Crystal & Space group & Case & Functional & Remark & Calculated Eg [eV] \\
\hline
BaAg4 & Fmmm & - & r2SCAN meta-GGA & - & 0.00 \\
Pb3CdTe4(11-20) slab & R-3m, #166 & d_slab = 9.0 Å & r2SCAN meta-GGA & - & 1.17 \\
Ba2Au3 & R-3m, #166 & - & HSEsol & - & 0.00 \\
TiNb5 & Cmmm & (100) surface, 6.9 Å film & HSE06 hybrid DFT & - & 0.00 \\
PbSn2S2Se & Cmc21 & (110) surface, 5.7 Å film & GW (G0W0@r2SCAN) & - & 3.01 \\
MnFe3Ni & Fmm2, #42 & - & DFT (PBEsol) & - & 0.00 \\
CaCu3(11-20) slab & R-3m, #166 & d_slab = 4.1 Å & MVS & - & 0.00 \\
Mg2Co3Ga & - & (10-10) surface slab, roughly 8 angstroms thick, using the ordered phase's crystallographic axes, outermost cobalt atoms replaced by iron & HSE06 hybrid DFT & - & 0.00 \\
Zr4CuAu3AlGa3 & R3m & - & HSE06 hybrid DFT & - & 0.28 \\
Ti2Se3(10-11) slab & R-3c, #167 & d_slab = 10.3 Å & SCAN+rVV10 & doubtful: the gap is so narrow that the bands may be crossed or inverted & 0.05 \\
Sc2TiZn3 & P4/mmm & - & HSEsol & - & 0.00 \\
Ti4CrGe3 & I4/mcm & - & HSE06 hybrid DFT & - & 0.00 \\
NaCN4H3O & Pmma, #51 & 2D sheet, 1 layer thick & GW (G0W0@r2SCAN) & doubtful & 8.56 \\
Hf2Au3 & P4/nmm, #129 & - & HSE06 hybrid DFT & - & 0.00 \\
MoRuGe & P-6m2, #187 & - & PBEsol+DMFT & - & 0.00 \\
La8Al2Ge(010) slab & C2/m, #12 & d_slab = 7.8 Å & HSEsol & - & 0.00 \\
Pd4Pt2Ge3 & Amm2, #38 & - & HSE06 hybrid DFT & - & 0.00 \\
Zr3In(0001) slab & P63/mmc, #194 & d_slab = 10.3 Å & DFT (PBEsol) & - & 0.00 \\
EuPdGe3(100) slab & I4mm, #107 & d_slab = 6.6 Å & HSE06 hybrid DFT & - & 0.00 \\
ZrCu2Zn(110) slab & Fm-3m, #225 & d_slab = 8.7 Å & r2SCAN+D3(BJ) & - & 0.00 \\
SrMg2PtGa & I4mm & (100) surface, 8.7 Å film & HSE06 hybrid DFT & - & 0.00 \\
CoTeMoO6 & P21212, #18 & 2D sheet, 1 layer thick & HISS & not the ground state & 4.30 \\
AgZnGa & P3m1 & - & DFT (PBEsol) & - & 0.00 \\
Ta4GeSi & P4/mcc & (101) surface, 5.9 Å film & HSE06 hybrid DFT & - & 0.00 \\
BaPt4Al4 & - & (101) surface slab, roughly 8 angstroms thick, using the ordered phase's crystallographic axes, outermost aluminum atoms replaced by gallium & HISS+SOC & - & 0.00 \\
LaPd5Ag2 & I4/mmm & (100) surface, 10.4 Å film & r2SCAN+rVV10+SOC & - & 0.00 \\
Hf2MoPd & P4/mmm, #123 & - & HISS & - & 0.00 \\
Fe2Co2Ge & - & (0001) surface slab, roughly 12 angstroms thick, using the ordered phase's crystallographic axes, outermost iron atoms replaced by ruthenium & DFT-LDA & - & 0.00 \\
CoSn4(010) slab & Ccce, #68 & d_slab = 17.2 Å & HSE06 hybrid DFT & - & 0.00 \\
La2AlSi & Pmc21 & (010) surface, 18.2 Å film & rev-vdW-DF2 & - & 0.00 \\
Ta2Fe3Ga(10-10) slab & P63/mmc, #194 & d_slab = 4.2 Å & HSE06 hybrid DFT & - & 0.00 \\
Ge2Si & P21 & (001) surface, 11.7 Å film, hydrogen-capped & DFT (PBEsol) & - & 1.12 \\